Computed values

Compound; Space group; System; Method; Total energy with respect to the R-3m configuration with 0% unlike-atom pairs [meV/atom]
Pb2Cd2SnSe5; R3m; R3m-ordered, unlike-pair fraction 25%; PET-OMat-S (machine-learned potential); -1.358